We ran HSE06 on r2SCAN geometries on an O atom (bonded to 1 In and 2 Ga at 1.84 to 2.28 Å) in low-density a-InGaZnO₄ model with ρ = 4.75 g·cm⁻³ (non-defective cell, melt-quench realization 2) (remark: such values missed their lab check; a learned potential made the glass) and found that its electric quadrupole coupling constant C_Q of the O-17 nucleus is 4.58 MHz.